Calculated properties

compound & space group & system & method & result \\
\hline
CdTi & P-6m2 & - & DFT-PBEsol & density of electronic states g(E) within roughly 0.2 eV on either side of the Fermi level 0.763 states/eV per atom; intraband plasma frequency ω$_{p}$ (isotropic average) 3.273 eV; basal-plane Drude plasma energy ħω_p 3.960 eV; c-axis Drude plasma frequency 0.887 eV; orientation-averaged ρλ product 18.60 10⁻¹⁶ Ω m²; basal-plane resistivity scaling figure of merit (ρ$_{0λ}$) 12.89 10⁻¹⁶ Ω m² \\
TiTaNb$_{6}$ & Amm2 & in the TiTaW$_{6}$ lattice & DFT-PBEsol & density of electronic states g(E) within roughly 0.2 eV on either side of the Fermi level 1.407 states/eV per atom \\